Computed values

According to r2SCAN-D4//ωB97X-D3(BJ), gaseous V(NEtMe) (name: (ethylmethylamido)vanadium) (remark: the triplet is spin-contaminated, so the true gap may differ much) has an electronic energy of the S = 1 state relative to the S = 2 state of 0.72 eV.

According to PBE0-D3(BJ), gaseous SiCl4(thf) (thf: tetrahydrofuran) has a permanent electric dipole moment of 2.27 D, an E$_{HOMO}$ of -7.23 eV, a calculated HOMO–LUMO gap of 6.52 eV, a ZPE of 329.1 kJ mol⁻¹, a standard molar entropy at 298 K of 493 J/(mol K) and a harmonic frequency of the mode with the highest IR intensity of 600 cm⁻¹.